Relaxed structures from a DFT study of an adatom of Cl on free-standing monolayer MoS2 (2H) under 2% biaxial compression

They can include metastable forms and reference structures, such as a clean host or a free molecule. Learned potentials proposed many of the starting structures, and made any amorphous part.

A slab (ClMo36S72, charge +2, net moment 1 μB), relaxed in r2SCAN+rVV10:
109
Lattice="18.6531 0 0 -9.3265 16.154 0 0 0 19" pbc="T T F"
S 0.004 1.801 6.984
S 3.11 1.793 6.981
S 6.216 1.794 6.971
S 9.327 1.798 6.971
S 12.438 1.793 6.978
S 15.54 1.8 6.982
S -1.552 4.483 6.979
S 1.554 4.486 6.976
S 4.664 4.488 6.972
S 7.775 4.486 6.969
S 10.879 4.485 6.971
S 13.989 4.49 6.977
S -3.111 7.177 6.972
S 0.001 7.18 6.973
S 3.112 7.177 6.971
S 6.217 7.178 6.971
S 9.327 7.181 6.97
S 12.438 7.178 6.971
S -4.664 9.874 6.972
S -1.552 9.87 6.971
S 1.554 9.871 6.973
S 4.664 9.872 6.975
S 7.775 9.871 6.98
S 10.879 9.869 6.976
S -6.218 12.565 6.981
S -3.111 12.564 6.972
S 0.001 12.568 6.972
S 3.113 12.564 6.978
S 6.214 12.558 6.982
S 9.33 12.56 6.981
S -7.767 15.256 6.983
S -4.662 15.26 6.977
S -1.552 15.256 6.971
S 1.552 15.257 6.976
S 4.657 15.259 6.981
S 7.775 15.256 7.019
Mo 7.77 2.692 8.549
Mo 6.222 5.382 8.549
Mo 9.326 5.387 8.549
Mo 0 10.773 8.55
Mo 0.037 0.021 8.575
Mo 6.223 0.001 8.552
Mo 9.324 0.004 8.551
Mo 12.427 -0.001 8.56
Mo 15.51 0.019 8.573
Mo 1.56 2.7 8.562
Mo 4.667 2.696 8.553
Mo 10.882 2.692 8.552
Mo 13.986 2.7 8.56
Mo 17.096 2.692 8.564
Mo -3.107 5.385 8.555
Mo 0.002 5.387 8.555
Mo 3.109 5.384 8.552
Mo 12.43 5.385 8.551
Mo -4.663 8.08 8.551
Mo -1.557 8.076 8.55
Mo 1.559 8.075 8.551
Mo 4.664 8.077 8.551
Mo 7.771 8.072 8.552
Mo 10.883 8.072 8.551
Mo -3.106 10.768 8.55
Mo 3.108 10.766 8.554
Mo 6.214 10.761 8.56
Mo 9.333 10.766 8.561
Mo 12.434 10.764 8.555
Mo 7.772 13.419 8.573
Mo -7.771 13.461 8.564
Mo -4.66 13.466 8.555
Mo -1.556 13.46 8.551
Mo 1.555 13.46 8.554
Mo 4.662 13.464 8.562
Mo -6.212 16.15 8.562
S 7.773 15.254 10.03
S 0.011 1.821 10.147
S 3.121 1.799 10.137
S 6.22 1.795 10.131
S 9.324 1.799 10.13
S 12.428 1.799 10.137
S 15.531 1.818 10.146
S -1.552 4.494 10.137
S 1.558 4.497 10.136
S 4.667 4.491 10.13
S 7.775 4.486 10.128
S 10.876 4.488 10.13
S 13.985 4.499 10.133
S -3.111 7.181 10.131
S 0.001 7.184 10.13
S 3.112 7.178 10.13
S 6.216 7.175 10.129
S 9.327 7.178 10.13
S 12.438 7.178 10.13
S -4.66 9.873 10.131
S -1.552 9.871 10.128
S 1.551 9.87 10.129
S 4.657 9.864 10.135
S 7.774 9.86 10.136
S 10.886 9.86 10.135
S 6.201 12.542 10.145
S 9.342 12.544 10.147
S -6.209 12.559 10.135
S -3.108 12.561 10.131
S -0.002 12.565 10.131
S 3.105 12.559 10.136
S -7.747 15.252 10.149
S -4.65 15.258 10.135
S -1.552 15.255 10.13
S 1.541 15.255 10.133
S 4.637 15.256 10.146
Cl 7.765 15.247 12.031

A slab (ClMo36S72, charge +1), relaxed in r2SCAN+rVV10:
109
Lattice="18.6531 0 0 -9.3265 16.154 0 0 0 19" pbc="T T F"
S 0.005 1.802 6.981
S 3.109 1.795 6.979
S 6.218 1.796 6.971
S 9.327 1.796 6.971
S 12.436 1.795 6.98
S 15.541 1.801 6.981
S -1.554 4.486 6.98
S 1.557 4.489 6.976
S 4.665 4.486 6.971
S 7.773 4.487 6.97
S 10.88 4.486 6.971
S 13.988 4.489 6.976
S -3.109 7.178 6.973
S 0.001 7.178 6.973
S 3.11 7.179 6.972
S 6.219 7.178 6.971
S 9.326 7.178 6.971
S 12.435 7.179 6.972
S -4.664 9.872 6.973
S -1.554 9.872 6.972
S 1.556 9.872 6.973
S 4.663 9.869 6.976
S 7.773 9.871 6.98
S 10.882 9.869 6.976
S -6.218 12.565 6.98
S -3.109 12.565 6.973
S 0.001 12.565 6.973
S 3.111 12.565 6.98
S 6.214 12.557 6.981
S 9.331 12.557 6.981
S -7.763 15.256 6.981
S -4.66 15.257 6.976
S -1.554 15.257 6.972
S 1.552 15.257 6.976
S 4.656 15.256 6.981
S 7.773 15.256 7.013
Mo 7.773 2.693 8.548
Mo 6.219 5.384 8.548
Mo 9.326 5.384 8.548
Mo -1.554 8.076 8.55
Mo -3.109 10.769 8.55
Mo 0.036 0.02 8.569
Mo 3.118 -0.001 8.559
Mo 6.221 0.002 8.551
Mo 9.324 0.002 8.551
Mo 12.427 -0.001 8.559
Mo 15.51 0.02 8.57
Mo -1.554 2.693 8.561
Mo 1.558 2.7 8.559
Mo 4.667 2.694 8.552
Mo 10.878 2.694 8.552
Mo 13.987 2.7 8.559
Mo -3.11 5.386 8.554
Mo 0.002 5.386 8.554
Mo 3.113 5.386 8.551
Mo 12.432 5.386 8.551
Mo -4.664 8.076 8.55
Mo 1.556 8.076 8.55
Mo 4.664 8.073 8.551
Mo 7.773 8.073 8.552
Mo 10.881 8.073 8.551
Mo -6.217 10.767 8.554
Mo 0.001 10.769 8.55
Mo 3.109 10.767 8.554
Mo 6.213 10.762 8.559
Mo 9.332 10.762 8.559
Mo 7.773 13.421 8.57
Mo -7.771 13.461 8.561
Mo -4.66 13.462 8.554
Mo -1.554 13.462 8.55
Mo 1.553 13.462 8.554
Mo 4.663 13.461 8.561
S 7.773 15.257 10.018
S 0.012 1.819 10.142
S 3.119 1.8 10.134
S 6.222 1.797 10.128
S 9.323 1.797 10.128
S 12.426 1.8 10.134
S 15.534 1.819 10.142
S -1.554 4.494 10.133
S 1.561 4.498 10.132
S 4.667 4.489 10.128
S 7.773 4.487 10.126
S 10.878 4.489 10.128
S 13.984 4.498 10.132
S -3.109 7.182 10.129
S 0.001 7.182 10.129
S 3.11 7.179 10.128
S 6.218 7.175 10.128
S 9.327 7.175 10.128
S 12.435 7.179 10.128
S -4.661 9.87 10.129
S -1.554 9.872 10.127
S 1.553 9.87 10.129
S 4.657 9.861 10.132
S 7.773 9.86 10.134
S 10.888 9.861 10.132
S 6.203 12.542 10.142
S 9.343 12.542 10.142
S -6.211 12.56 10.133
S -3.106 12.563 10.129
S -0.002 12.563 10.129
S 3.103 12.56 10.133
S -7.745 15.254 10.142
S -4.65 15.256 10.132
S -1.554 15.257 10.128
S 1.542 15.256 10.132
S 4.637 15.254 10.142
Cl 7.775 15.258 12.03

A slab (ClMo36S72, charge +1, net moment 2 μB), relaxed in r2SCAN+rVV10:
109
Lattice="18.6531 0 0 -9.3265 16.154 0 0 0 19" pbc="T T F"
S 0.002 1.801 6.76
S 3.111 1.794 6.765
S 6.216 1.795 6.766
S 9.327 1.797 6.766
S 12.436 1.794 6.765
S 15.541 1.798 6.76
S -1.553 4.487 6.766
S 1.553 4.489 6.765
S 4.664 4.49 6.766
S 7.774 4.486 6.766
S 10.879 4.487 6.766
S 13.99 4.491 6.765
S -3.111 7.18 6.767
S 0.001 7.182 6.767
S 3.11 7.178 6.766
S 6.216 7.179 6.766
S 9.327 7.181 6.766
S 12.437 7.178 6.766
S -4.662 9.874 6.767
S -1.553 9.871 6.768
S 1.552 9.871 6.767
S 4.663 9.873 6.765
S 7.774 9.87 6.765
S 10.88 9.87 6.765
S -6.215 12.562 6.766
S -3.11 12.564 6.767
S 0 12.566 6.767
S 3.11 12.562 6.766
S 6.213 12.561 6.76
S 9.33 12.564 6.76
S -7.77 15.255 6.76
S -4.661 15.258 6.765
S -1.553 15.255 6.766
S 1.551 15.256 6.765
S 4.66 15.258 6.76
S 7.774 15.255 6.753
Mo 0.005 0.006 8.335
Mo 6.22 0 8.344
Mo 9.326 0.003 8.344
Mo 15.541 0.003 8.335
Mo 1.557 2.693 8.342
Mo 4.663 2.695 8.344
Mo 7.77 2.691 8.344
Mo 10.883 2.692 8.344
Mo 13.989 2.697 8.342
Mo 17.097 2.69 8.341
Mo -3.107 5.384 8.344
Mo 0 5.387 8.344
Mo 3.107 5.383 8.344
Mo 6.22 5.384 8.344
Mo 9.326 5.387 8.344
Mo 12.433 5.383 8.344
Mo -4.664 8.08 8.345
Mo -1.556 8.075 8.345
Mo 1.557 8.077 8.345
Mo 4.663 8.079 8.344
Mo 7.771 8.075 8.343
Mo 10.883 8.076 8.344
Mo -3.106 10.769 8.345
Mo 0 10.772 8.345
Mo 3.107 10.768 8.344
Mo 6.219 10.768 8.342
Mo 9.327 10.771 8.342
Mo 12.434 10.768 8.344
Mo -7.771 13.462 8.342
Mo -4.664 13.464 8.344
Mo -1.556 13.46 8.345
Mo 1.557 13.461 8.344
Mo 4.664 13.465 8.342
Mo 7.771 13.453 8.335
Mo -6.218 16.152 8.342
Mo 3.106 16.152 8.342
S 0.002 1.799 9.921
S 3.11 1.793 9.921
S 6.216 1.795 9.922
S 9.327 1.797 9.922
S 12.437 1.793 9.921
S 15.541 1.797 9.921
S -1.553 4.484 9.921
S 1.553 4.487 9.922
S 4.664 4.489 9.922
S 7.774 4.486 9.922
S 10.879 4.487 9.922
S 13.99 4.49 9.922
S -3.111 7.179 9.923
S 0.001 7.181 9.923
S 3.111 7.178 9.923
S 6.216 7.179 9.922
S 9.327 7.182 9.922
S 12.437 7.178 9.923
S -4.663 9.874 9.923
S -1.553 9.871 9.924
S 1.553 9.872 9.923
S 4.664 9.874 9.922
S 7.774 9.871 9.921
S 10.879 9.871 9.922
S -6.218 12.564 9.922
S -3.111 12.564 9.923
S 0.001 12.567 9.923
S 3.112 12.564 9.922
S 6.215 12.562 9.921
S 9.328 12.564 9.921
S -7.771 15.257 9.921
S -4.662 15.259 9.922
S -1.553 15.256 9.923
S 1.552 15.257 9.922
S 4.662 15.259 9.921
S 7.775 15.254 9.867
Cl 7.816 15.211 12.247

A slab (ClMo36S72, net moment 1 μB), relaxed in r2SCAN+rVV10:
109
Lattice="18.6531 0 0 -9.3265 16.154 0 0 0 19" pbc="T T F"
S 0 1.798 6.74
S 3.111 1.798 6.74
S 6.219 1.795 6.743
S 9.328 1.795 6.743
S 12.436 1.795 6.743
S 15.545 1.795 6.743
S -1.554 4.488 6.743
S 1.555 4.487 6.744
S 4.664 4.488 6.743
S 7.773 4.487 6.743
S 10.882 4.487 6.743
S 13.991 4.487 6.743
S -3.108 7.18 6.743
S 0.001 7.18 6.744
S 3.11 7.18 6.744
S 6.218 7.179 6.743
S 9.327 7.179 6.743
S 12.436 7.179 6.743
S -4.661 9.871 6.743
S -1.553 9.872 6.744
S 1.555 9.872 6.744
S 4.664 9.872 6.744
S 7.772 9.871 6.743
S 10.882 9.872 6.743
S -6.215 12.562 6.74
S -3.108 12.564 6.744
S 0.001 12.564 6.744
S 3.109 12.564 6.744
S 6.218 12.564 6.744
S 9.325 12.562 6.74
S -7.771 15.256 6.737
S -4.659 15.255 6.74
S -1.552 15.256 6.743
S 1.555 15.256 6.743
S 4.663 15.256 6.743
S 7.77 15.255 6.74
Mo 3.117 0.004 8.316
Mo 6.22 -0.001 8.32
Mo 9.328 0 8.32
Mo 12.436 0 8.32
Mo 15.543 -0.001 8.32
Mo 18.647 0.004 8.316
Mo -1.554 2.694 8.32
Mo 1.555 2.691 8.32
Mo 4.664 2.694 8.32
Mo 7.773 2.692 8.32
Mo 10.882 2.692 8.32
Mo 13.99 2.692 8.32
Mo -3.108 5.385 8.32
Mo 0.001 5.385 8.321
Mo 3.11 5.385 8.321
Mo 6.219 5.385 8.32
Mo 9.327 5.384 8.32
Mo 12.436 5.384 8.32
Mo -4.662 8.076 8.32
Mo -1.554 8.077 8.321
Mo 1.555 8.077 8.321
Mo 4.664 8.077 8.321
Mo 7.773 8.076 8.32
Mo 10.882 8.076 8.32
Mo -6.215 10.768 8.32
Mo -3.108 10.769 8.321
Mo 0.001 10.769 8.321
Mo 3.11 10.769 8.321
Mo 6.219 10.769 8.321
Mo 9.326 10.768 8.32
Mo -4.663 13.462 8.32
Mo -1.553 13.462 8.321
Mo 1.555 13.461 8.321
Mo 4.664 13.462 8.321
Mo 7.774 13.462 8.32
Mo 10.882 13.454 8.316
S -7.771 15.256 9.844
S -0.001 1.798 9.898
S 3.112 1.798 9.898
S 6.219 1.795 9.897
S 9.328 1.795 9.897
S 12.436 1.795 9.897
S 15.545 1.795 9.897
S -1.554 4.488 9.897
S 1.555 4.486 9.897
S 4.665 4.488 9.898
S 7.773 4.487 9.897
S 10.882 4.487 9.897
S 13.99 4.487 9.897
S -3.108 7.179 9.897
S 0.001 7.179 9.898
S 3.11 7.179 9.898
S 6.219 7.179 9.897
S 9.328 7.179 9.897
S 12.436 7.179 9.897
S -4.662 9.871 9.898
S -1.554 9.872 9.898
S 1.555 9.872 9.898
S 4.664 9.872 9.898
S 7.772 9.871 9.897
S 10.882 9.871 9.897
S -6.215 12.56 9.898
S -3.109 12.564 9.897
S 0.001 12.564 9.898
S 3.11 12.564 9.898
S 6.219 12.564 9.897
S 9.325 12.56 9.898
S -4.658 15.256 9.898
S -1.552 15.256 9.898
S 1.555 15.257 9.897
S 4.663 15.256 9.897
S 7.769 15.256 9.898
Cl -7.77 15.247 12.263

A slab (ClMo36S72, net moment 1 μB), relaxed in r2SCAN+rVV10:
109
Lattice="18.6531 0 0 -9.3265 16.154 0 0 0 19" pbc="T T F"
S 0.001 1.798 6.741
S 3.11 1.795 6.745
S 6.218 1.795 6.745
S 9.327 1.795 6.745
S 12.435 1.795 6.745
S 15.544 1.798 6.741
S -1.554 4.488 6.746
S 1.555 4.489 6.745
S 4.664 4.487 6.745
S 7.773 4.487 6.745
S 10.881 4.487 6.745
S 13.99 4.489 6.745
S -3.108 7.18 6.746
S 0 7.18 6.746
S 3.109 7.18 6.746
S 6.218 7.179 6.745
S 9.327 7.179 6.745
S 12.436 7.18 6.746
S -4.662 9.872 6.746
S -1.554 9.872 6.747
S 1.554 9.872 6.746
S 4.662 9.871 6.745
S 7.773 9.871 6.745
S 10.883 9.871 6.745
S -6.217 12.564 6.746
S -3.108 12.564 6.746
S 0 12.564 6.746
S 3.109 12.564 6.746
S 6.216 12.562 6.741
S 9.329 12.562 6.741
S -7.768 15.255 6.741
S -4.661 15.256 6.745
S -1.554 15.256 6.746
S 1.553 15.256 6.745
S 4.66 15.256 6.741
S 7.773 15.256 6.737
Mo 0.007 0.004 8.317
Mo 3.111 -0.001 8.321
Mo 6.218 0 8.322
Mo 9.327 0 8.322
Mo 12.434 -0.001 8.321
Mo 15.538 0.004 8.317
Mo -1.554 2.691 8.321
Mo 1.555 2.694 8.321
Mo 4.664 2.692 8.322
Mo 7.773 2.692 8.322
Mo 10.881 2.692 8.322
Mo 13.99 2.694 8.321
Mo -3.109 5.385 8.323
Mo 0.001 5.385 8.323
Mo 3.11 5.385 8.322
Mo 6.218 5.384 8.322
Mo 9.327 5.384 8.322
Mo 12.435 5.385 8.322
Mo -4.663 8.077 8.323
Mo -1.554 8.077 8.323
Mo 1.555 8.077 8.323
Mo 4.664 8.076 8.322
Mo 7.773 8.076 8.322
Mo 10.881 8.076 8.322
Mo -6.217 10.769 8.323
Mo -3.108 10.769 8.323
Mo 0 10.769 8.323
Mo 3.109 10.769 8.323
Mo 6.217 10.768 8.321
Mo 9.329 10.768 8.321
Mo -7.772 13.462 8.321
Mo -4.663 13.462 8.323
Mo -1.554 13.462 8.323
Mo 1.555 13.462 8.323
Mo 4.665 13.462 8.321
Mo 7.773 13.454 8.317
S 7.773 15.256 9.844
S 0.002 1.798 9.9
S 3.11 1.795 9.899
S 6.218 1.795 9.899
S 9.327 1.795 9.899
S 12.436 1.795 9.899
S 15.543 1.798 9.9
S -1.554 4.486 9.899
S 1.555 4.488 9.899
S 4.664 4.487 9.899
S 7.773 4.487 9.899
S 10.881 4.487 9.899
S 13.99 4.488 9.899
S -3.108 7.179 9.9
S 0 7.179 9.9
S 3.11 7.179 9.9
S 6.218 7.179 9.899
S 9.327 7.179 9.899
S 12.435 7.179 9.9
S -4.663 9.872 9.9
S -1.554 9.872 9.9
S 1.555 9.872 9.9
S 4.663 9.871 9.899
S 7.773 9.871 9.898
S 10.882 9.871 9.899
S -6.218 12.565 9.899
S -3.109 12.564 9.9
S 0.001 12.564 9.9
S 3.11 12.565 9.899
S 6.216 12.561 9.9
S 9.329 12.561 9.9
S -7.768 15.256 9.9
S -4.662 15.256 9.899
S -1.554 15.257 9.9
S 1.554 15.256 9.899
S 4.66 15.256 9.9
Cl 7.778 15.245 12.263

A slab (ClMo36S72, charge +1), relaxed in HSE06:
109
Lattice="18.5239 0 0 -9.262 16.0422 0 0 0 19" pbc="T T F"
S 0.004 1.788 6.995
S 3.087 1.783 6.99
S 6.175 1.784 6.981
S 9.262 1.783 6.981
S 12.35 1.782 6.991
S 15.433 1.787 6.995
S -1.544 4.453 6.991
S 1.545 4.458 6.986
S 4.632 4.456 6.981
S 7.718 4.456 6.979
S 10.805 4.455 6.981
S 13.891 4.458 6.986
S -3.088 7.129 6.983
S 0 7.129 6.983
S 3.088 7.13 6.982
S 6.175 7.129 6.981
S 9.261 7.129 6.981
S 12.349 7.13 6.981
S -4.632 9.804 6.983
S -1.544 9.804 6.982
S 1.545 9.804 6.983
S 4.631 9.802 6.986
S 7.718 9.804 6.99
S 10.806 9.801 6.986
S -6.176 12.478 6.99
S -3.088 12.478 6.983
S 0.001 12.478 6.983
S 3.09 12.479 6.991
S 6.172 12.471 6.995
S 9.265 12.47 6.995
S -7.712 15.152 6.995
S -4.629 15.152 6.986
S -1.543 15.151 6.981
S 1.542 15.152 6.987
S 4.626 15.153 6.996
S 7.719 15.15 7.036
Mo 7.719 2.675 8.549
Mo 6.176 5.347 8.549
Mo 9.261 5.347 8.549
Mo 0.036 0.02 8.578
Mo 3.097 -0.001 8.562
Mo 6.178 0.002 8.552
Mo 9.26 0.002 8.552
Mo 12.341 -0.001 8.562
Mo 15.403 0.02 8.579
Mo -1.543 2.674 8.565
Mo 1.548 2.682 8.562
Mo 4.634 2.676 8.553
Mo 10.803 2.675 8.553
Mo 13.89 2.682 8.562
Mo -3.09 5.349 8.556
Mo 0.002 5.349 8.555
Mo 3.09 5.349 8.552
Mo 12.346 5.349 8.552
Mo -4.632 8.021 8.551
Mo -1.544 8.021 8.551
Mo 1.544 8.021 8.551
Mo 4.631 8.018 8.552
Mo 7.718 8.017 8.553
Mo 10.805 8.018 8.552
Mo -6.174 10.692 8.555
Mo -3.087 10.695 8.551
Mo 0 10.695 8.551
Mo 3.087 10.693 8.555
Mo 6.169 10.688 8.562
Mo 9.267 10.687 8.562
Mo 7.719 13.327 8.578
Mo -7.717 13.368 8.565
Mo -4.628 13.369 8.555
Mo -1.543 13.369 8.551
Mo 1.541 13.37 8.556
Mo 4.631 13.368 8.565
S 7.72 15.149 10.029
S 0.013 1.811 10.138
S 3.098 1.789 10.128
S 6.179 1.785 10.121
S 9.258 1.784 10.121
S 12.339 1.789 10.128
S 15.425 1.81 10.139
S -1.544 4.465 10.127
S 1.55 4.468 10.126
S 4.635 4.459 10.121
S 7.718 4.456 10.119
S 10.802 4.458 10.121
S 13.886 4.468 10.126
S -3.088 7.133 10.122
S 0 7.133 10.122
S 3.087 7.13 10.121
S 6.174 7.125 10.121
S 9.262 7.125 10.121
S 12.349 7.13 10.121
S -4.628 9.802 10.122
S -1.544 9.804 10.12
S 1.541 9.802 10.122
S 4.624 9.793 10.126
S 7.718 9.791 10.128
S 10.813 9.792 10.126
S -6.166 12.473 10.127
S -3.084 12.476 10.122
S -0.003 12.476 10.122
S 3.08 12.473 10.127
S 6.157 12.453 10.139
S 9.28 12.452 10.138
S -7.687 15.147 10.138
S 4.602 15.148 10.139
S -4.617 15.151 10.125
S -1.543 15.151 10.121
S 1.531 15.151 10.126
Cl 7.723 15.15 12.021

A slab (ClMo36S72, net moment 1 μB), relaxed in HSE06:
109
Lattice="18.5239 0 0 -9.262 16.0422 0 0 0 19" pbc="T T F"
S 0 1.783 6.725
S 3.088 1.783 6.725
S 6.174 1.782 6.723
S 9.262 1.782 6.721
S 12.35 1.782 6.721
S 15.438 1.782 6.723
S -1.543 4.456 6.722
S 1.544 4.455 6.724
S 4.631 4.456 6.722
S 7.718 4.456 6.721
S 10.806 4.456 6.72
S 13.893 4.456 6.721
S -3.087 7.13 6.721
S 0 7.13 6.722
S 3.087 7.129 6.722
S 6.174 7.13 6.721
S 9.262 7.13 6.721
S 12.349 7.13 6.721
S -4.631 9.804 6.723
S -1.544 9.804 6.722
S 1.544 9.803 6.722
S 4.631 9.804 6.722
S 7.718 9.803 6.722
S 10.805 9.804 6.723
S -6.175 12.477 6.725
S -3.088 12.478 6.724
S 0 12.477 6.722
S 3.088 12.477 6.722
S 6.176 12.478 6.724
S 9.262 12.477 6.725
S -7.718 15.151 6.73
S -4.631 15.151 6.725
S -1.543 15.15 6.723
S 1.544 15.151 6.721
S 4.631 15.15 6.723
S 7.718 15.151 6.725
Mo 3.094 0.004 8.297
Mo 6.177 -0.001 8.292
Mo 9.263 0 8.29
Mo 12.349 0 8.29
Mo 15.435 -0.001 8.292
Mo 18.517 0.004 8.297
Mo -1.544 2.676 8.292
Mo 1.544 2.673 8.294
Mo 4.632 2.675 8.292
Mo 7.719 2.674 8.29
Mo 10.806 2.674 8.289
Mo 13.893 2.674 8.29
Mo -3.088 5.348 8.29
Mo 0 5.348 8.291
Mo 3.088 5.347 8.291
Mo 6.175 5.347 8.29
Mo 9.262 5.347 8.289
Mo 12.349 5.347 8.289
Mo -4.631 8.021 8.29
Mo -1.544 8.021 8.29
Mo 1.544 8.021 8.291
Mo 4.631 8.021 8.29
Mo 7.718 8.02 8.29
Mo 10.806 8.02 8.29
Mo -6.174 10.693 8.292
Mo -3.087 10.695 8.292
Mo 0 10.695 8.291
Mo 3.087 10.695 8.291
Mo 6.174 10.694 8.291
Mo 9.26 10.693 8.292
Mo -4.631 13.368 8.294
Mo -1.543 13.368 8.292
Mo 1.544 13.368 8.29
Mo 4.631 13.368 8.291
Mo 7.718 13.368 8.294
Mo 10.806 13.36 8.297
S -7.718 15.15 9.828
S -0.003 1.79 9.865
S 3.091 1.79 9.865
S 6.177 1.783 9.86
S 9.263 1.783 9.858
S 12.349 1.783 9.858
S 15.435 1.784 9.86
S -1.545 4.458 9.86
S 1.544 4.458 9.861
S 4.632 4.458 9.86
S 7.719 4.456 9.858
S 10.806 4.456 9.857
S 13.892 4.456 9.858
S -3.088 7.13 9.859
S 0 7.13 9.859
S 3.087 7.13 9.859
S 6.175 7.129 9.859
S 9.262 7.129 9.858
S 12.349 7.129 9.858
S -4.63 9.801 9.86
S -1.543 9.803 9.859
S 1.544 9.803 9.859
S 4.63 9.803 9.859
S 7.717 9.801 9.86
S 10.805 9.801 9.86
S -6.17 12.47 9.865
S -3.086 12.477 9.861
S 0.001 12.477 9.86
S 3.087 12.477 9.859
S 6.173 12.476 9.861
S 9.257 12.47 9.865
S 7.71 15.15 9.865
S -4.623 15.15 9.865
S -1.541 15.151 9.86
S 1.544 15.151 9.859
S 4.629 15.151 9.86
Cl -7.711 15.146 12.28

A slab (ClMo36S72, charge -1), relaxed in r2SCAN+rVV10:
109
Lattice="18.6531 0 0 -9.3265 16.154 0 0 0 19" pbc="T T F"
S 0.005 1.796 6.706
S 3.11 1.787 6.716
S 6.214 1.795 6.707
S 9.326 1.794 6.708
S 12.436 1.794 6.709
S 15.546 1.794 6.708
S -1.552 4.488 6.708
S 1.557 4.484 6.711
S 4.662 4.484 6.711
S 7.771 4.487 6.708
S 10.881 4.487 6.709
S 13.991 4.488 6.709
S -3.107 7.181 6.709
S 0.001 7.18 6.71
S 3.109 7.179 6.709
S 6.217 7.179 6.709
S 9.326 7.18 6.708
S 12.436 7.181 6.708
S -4.66 9.875 6.707
S -1.555 9.875 6.712
S 1.554 9.872 6.71
S 4.664 9.872 6.709
S 7.774 9.875 6.71
S 10.879 9.874 6.705
S -6.217 12.573 6.711
S -3.115 12.568 6.717
S -0.003 12.564 6.712
S 3.109 12.563 6.709
S 6.221 12.564 6.71
S 9.334 12.568 6.714
S -7.763 15.252 6.71
S -4.671 15.251 6.711
S -1.556 15.252 6.708
S 1.554 15.254 6.709
S 4.664 15.255 6.708
S 7.774 15.253 6.705
Mo 15.546 -0.001 8.282
Mo -1.552 2.692 8.283
Mo 1.556 2.689 8.288
Mo 4.663 2.689 8.288
Mo 7.771 2.691 8.283
Mo 10.881 2.692 8.285
Mo 13.991 2.692 8.284
Mo -3.107 5.385 8.285
Mo 0.002 5.384 8.286
Mo 3.11 5.384 8.287
Mo 6.217 5.384 8.285
Mo 9.326 5.385 8.285
Mo 12.436 5.385 8.285
Mo -4.662 8.079 8.284
Mo -1.553 8.078 8.287
Mo 1.556 8.077 8.286
Mo 4.663 8.077 8.285
Mo 7.772 8.078 8.285
Mo 10.881 8.079 8.283
Mo -6.218 10.775 8.275
Mo -3.11 10.771 8.29
Mo 0.001 10.769 8.288
Mo 3.109 10.769 8.286
Mo 6.218 10.769 8.286
Mo 9.329 10.771 8.287
Mo -7.764 13.466 8.299
Mo -4.671 13.466 8.3
Mo -1.557 13.462 8.29
Mo 1.554 13.46 8.286
Mo 4.665 13.46 8.285
Mo 7.775 13.462 8.287
Mo -6.218 16.144 8.3
Mo -9.321 16.151 8.274
Mo -3.113 16.151 8.277
Mo -0.001 16.152 8.284
Mo 3.109 16.152 8.285
S 0.002 1.787 9.861
S 3.109 1.79 9.871
S 6.216 1.788 9.862
S 9.325 1.793 9.86
S 12.436 1.794 9.861
S 15.548 1.793 9.859
S -1.552 4.485 9.861
S 1.556 4.485 9.863
S 4.663 4.485 9.863
S 7.771 4.485 9.861
S 10.881 4.487 9.861
S 13.991 4.487 9.861
S -3.109 7.181 9.862
S 0.001 7.179 9.862
S 3.11 7.179 9.863
S 6.218 7.179 9.861
S 9.328 7.182 9.861
S 12.436 7.182 9.86
S -4.669 9.877 9.862
S -1.555 9.873 9.865
S 1.556 9.871 9.864
S 4.664 9.872 9.862
S 7.774 9.873 9.862
S 10.886 9.877 9.86
S -6.218 12.566 9.882
S -3.113 12.567 9.872
S -0.001 12.564 9.865
S 3.11 12.564 9.862
S 6.221 12.565 9.862
S 9.331 12.566 9.869
S -7.771 15.255 9.881
S -4.665 15.255 9.882
S -1.561 15.259 9.862
S 1.553 15.256 9.862
S 4.666 15.256 9.861
S 7.779 15.258 9.86
Cl -6.232 14.357 12.295
